Calculated properties

transition-state theory on optB88-vdW//r2SCAN+rVV10 predicts that the reaction O-[C4H12NSi]* + HfCp(OMe)3 → O-Hf(C5H5)(OMe)2* + [C4H12NSi]OMe (HfCp(OMe)3 = (cyclopentadienyl)trimethoxohafnium) at a full inhibitor layer of bis(dimethylamino)dimethylsilane (bound by SiMe2(NMe2)2 + H* → SiC4H12N* + C2H7N; 1.7 per nm²), less one molecule per cell, on amorphous HfO2 with 6.7 OH/nm² (in-plane cell area 1.19 nm², pressure of the gas 10 Pa) (remark: not checked against measurements; one patch of a glass that a learned potential made; with estimated vibrations) has a log10 of the rate constant from the adsorbed state in s⁻¹ at 250 °C of -4.8.
transition-state theory on optB88-vdW//r2SCAN+rVV10 gives the reaction MoO2Cl2 → MoOCl2* + O* on clean Ru(10-10) (in-plane cell area 0.92 nm², pressure of the gas 10 Pa) (remark: r2SCAN+rVV10 missed its lab check on sticking probabilities; a higher saddle may lie on the way; its electronic state is in doubt; r2SCAN+rVV10's magnetism here may be an artefact; with estimated vibrations) a log10 of the rate constant from the adsorbed state in s⁻¹ at 250 °C of 6.3.
transition-state theory on optB88-vdW//r2SCAN+rVV10 predicts that the reaction [C2H3O2]* + Ru(acac)3 → acac* + [C2H3O2]Ru(acac)2 (Ru(acac)3 = tris(acetylacetonato)ruthenium) at a full inhibitor layer of acetic acid (bound by AcOH + OH* → C2H3O2* + H2O; 0.7 per nm²) on methylated amorphous SiO2 (a model of SiOCH), with 2.8 Si-CH3 and 1.4 OH per nm² (1.45 nm² cell, gas at 10 Pa) (remark: not checked against measurements; a higher saddle may lie on the way; an unconfirmed saddle; crowded by its periodic images; one patch of a glass that a learned potential made; the slab may have a lower form; with estimated vibrations) has a log10 of the rate constant from the adsorbed state in s⁻¹ at 250 °C of -14.0.
transition-state theory on rev-vdW-DF2//r2SCAN+rVV10 predicts that the reaction [C2H3O2]* + Ru(EtCp)(dmpd) → dmpd* + [C2H3O2]Ru(EtCp) (Ru(EtCp)(dmpd) = (2,4-dimethylpentadienyl)(ethylcyclopentadienyl)ruthenium) at a full inhibitor layer of acetic acid (bound by AcOH + NH2* → C2H3O2* + NH3; 4.3 per nm²), less one molecule per cell, on amorphous Si3N4, surface groups: 4.3 NH2/nm² + 4.3 NH/nm² (in-plane cell area 1.16 nm², pressure of the gas 10 Pa) (remark: not checked against measurements; from a constrained structure, not a true saddle; its edge-sharing tetrahedra may be unusually reactive; one patch of a glass that a learned potential made; the slab has a lower form; with estimated vibrations) has a log10 of the rate constant from the adsorbed state in s⁻¹ at 250 °C of -33.4.
transition-state theory on optB88-vdW//r2SCAN+rVV10 predicts that the reaction [C2H5O]* + Hf(NMe2)4 → NMe2* + [C2H5O]Hf(NMe2)3 (Hf(NMe2)4 = tetrakis(dimethylamido)hafnium) at a full inhibitor layer of ethanol (bound by EtOH → C2H5O* + ½ H2; 5.4 per nm²) on clean Co(0001) (in-plane cell area 1.47 nm², pressure of the gas 10 Pa) (remark: not checked against measurements; an unconfirmed saddle; with estimated vibrations) has a log10 of the rate constant from the adsorbed state in s⁻¹ at 250 °C of -11.8.
transition-state theory on optB88-vdW//r2SCAN+rVV10 predicts that the reaction HfCp(NMe2)3 → Hf(C5H5)(NMe2)2* + NMe2* (HfCp(NMe2)3 = (cyclopentadienyl)tris(dimethylamido)hafnium) at a full inhibitor layer of iodoethane (bound by EtI → C2H4* + I* + ½ H2; 2.7 per nm²) on clean W(110) (in-plane cell area 1.48 nm², pressure of the gas 10 Pa) (remark: not checked against measurements; the inhibitors move aside, over an unknown barrier; with estimated vibrations) has a log10 of the rate constant from the adsorbed state in s⁻¹ at 250 °C of -11.5.
transition-state theory on optB88-vdW//r2SCAN+rVV10 predicts that the reaction O-[C5H13O2Si]* + HfCl4 → O-HfCl3* + [C5H13O2Si]Cl at a full inhibitor layer of trimethoxy(propyl)silane (bound by Si(nPr)(OMe)3 + H* → SiC5H13O2* + CH4O; 1.8 per nm²) on TiN(111), with a full layer of O in the places of the next N, and H on one O in three (1.62 nm² cell, gas at 10 Pa) (remark: not checked against measurements; from a constrained structure, not a true saddle; with estimated vibrations) has a log10 of the rate constant from the adsorbed state in s⁻¹ at 250 °C of -28.1.
transition-state theory on rev-vdW-DF2//r2SCAN+rVV10 gives the reaction MoCl5 → MoCl4* + Cl* at a full inhibitor layer of trichloro(propyl)silane (bound by Si(nPr)Cl3 → SiC3H7* + 3 Cl*; 2.0 per nm²), less one molecule per cell, on bare Mo(110) (1.54 nm² cell, gas at 10 Pa) (remark: not checked against measurements; an unconfirmed saddle; its electronic state is in doubt; the inhibitors move aside, over an unknown barrier; the reference layer relaxed to a lower form; with estimated vibrations) a log10 of the rate constant from the adsorbed state in s⁻¹ at 400 °C of 10.6.
transition-state theory on rev-vdW-DF2//r2SCAN+rVV10 predicts that the reaction C3H9Si* + H2O → C3H10OSi + H* at a full inhibitor layer of (dimethylamino)trimethylsilane (bound by SiMe3(NMe2) + H* → SiC3H9* + C2H7N; 2.7 per nm²) on amorphous Al2O3 with 7.2 OH/nm² (in-plane cell area 1.11 nm², pressure of the gas 10 Pa) (remark: r2SCAN+rVV10 missed its lab check on layers' densities and losses; a higher saddle may lie on the way; a lower path may exist; one patch of a glass that a learned potential made; the slab has a lower form; with estimated vibrations) has a log10 of the rate constant from the adsorbed state in s⁻¹ at 250 °C of -2.7.